## InPS<sub>4</sub> (100) [I-4] contacted by NbN (10-10) [P-6m2]
r2SCAN+rVV10 with HSE06 band edges results
remark: this method failed a lab check: a barrier's change between two metals on one substrate
E<sub>c</sub> − E<sub>F</sub> at the interface: 1.34 eV
E<sub>F</sub> − E<sub>v</sub> at the interface: 2.12 eV

## KF (100) [Fm-3m] contacted by As (0001) [R-3m], lattice match 2
r2SCAN+rVV10 with HSE06 band edges results
remark: this method failed a lab check: a barrier's change between two metals on one substrate
E<sub>c</sub> − E<sub>F</sub> at the interface: 5.12 eV
E<sub>F</sub> − E<sub>v</sub> at the interface: 3.28 eV